We ran r²SCAN+rVV10 on rock-salt MgO with 3 Be for Mg in 16 formula units (lowest arrangement found, stress-free) (remark: not checked against measurements) and found that its energy relative to 0.812 rock-salt MgO + 0.188 wurtzite BeO is 231.2 meV per formula unit.